Simulation summary

Rb2AgRhF6 [Fm-3m], on the lattice of Cs2AgRhF6 / DFT-HSE06 / computed bandgap energy 3.76 eV
Ge$_5$SSe$_2$Te$_2$ [I4mm, No. 107] / rev-vdW-DF2 / enthalpy of formation -0.21 eV/atom
Al2LaCu [F-43m] / DFT-r2SCAN / enthalpy of formation -0.19 eV/atom
GeSi$_9$ [R3m, No. 160] / DFT-PBEsol / enthalpy of formation 0.00 eV/atom
CdBiS2I [C2/m] / DD-r2SCANH / computed direct gap E$_g$,dir 2.608 eV
ZnAg$_6$Al [P$\bar{6}$m2, No. 187] / HISS / density of states within about 0.2 eV of the Fermi energy 0.251 states/eV per atom
Ru$_2$Cu [I4/mmm, No. 139] / DFT-HSE06 / average volume per atom 13.0 A^3/atom
IrCoSi$_2$ [Pmn2$_1$, No. 31], using the IrPdSi$_2$ cell parameters / HISS / computed bandgap energy 0.00 eV
AlNbO$_4$ (aluminum orthoniobate) [F$\bar{4}$3m, No. 216] / r2SCAN+D3(BJ)-ATM / lowest optical phonon frequency at Γ (imaginary shown as negative) 29.32 cm⁻¹ / average high-frequency dielectric constant 2.224 / static refractive index n(0) averaged over directions 1.491 / double refraction (n$_e$ − n$_o$) 0.000
SnSi2O6 [C2] / SCAN+rVV10 / enthalpy of formation -2.56 eV/atom
Y$_2$BC$_3$ [Imm2, No. 44] / DFT-r2SCAN / C–neighbour distance averaged over the 3 closest atoms 1.703 Å
CdGeN$_2$ (cadmium germanium nitride) [I$\bar{4}$2d, No. 122] / DFT-PBEsol (remark: without LO-TO splitting) / highest Γ-point phonon frequency 759 cm⁻¹
IrCu$_2$Al [F$\bar{4}$3m, No. 216] / HSE12s / c$_{44}$ 107.0 GPa / ν (Hill average) 0.410
Al$_2$B [P$\bar{3}$m1, No. 164] / DFT (LDA) / lowest optical phonon frequency at Γ (imaginary shown as negative) 273.5 cm⁻¹
Cs$_2$GeCl$_5$Br [I4mm, No. 107], uniaxial strain ∥ [110]: -0.8% / HISS / lowest optical phonon frequency at Γ (imaginary shown as negative) 41.76 cm⁻¹
SrTa$_2$O$_6$ (strontium metatantalate) [P$\bar{3}$1m, No. 162] / DFT-PBEsol / computed bandgap energy 4.40 eV [experiment: SrTa2O6 (phase not stated): band gap = 4.4 eV (powder)]